First-principles data

compound; system; theory; remark; Rice-Wang change in work of separation per solute atom, solute at its most stable site on either fracture surface (negative if embrittling) [eV]; ΔW_sep (solute at its lowest-energy fracture-surface site) [J m-2]
Sc impurity in the Σ17 (410)/[001] symmetrical tilt grain boundary of fcc Cu; solute coverage of one atom per 0.79 nm²; r2SCAN; only its sign was checked against measurements; 0.73; 0.15